{"formula": "K3PS3", "sg": "R3m", "xc": "GGA-PBEsol", "C33 [GPa]": 55.94, "C44 [GPa]": 8.79, "Poisson's ratio (Voigt–Reuss–Hill average)": 0.280, "longitudinal sound velocity vl (polycrystalline) [km/s]": 3.785, "S-wave velocity of the polycrystalline material [km/s]": 2.091, "Debye temperature ΘD from the average sound velocity [K]": 232.1}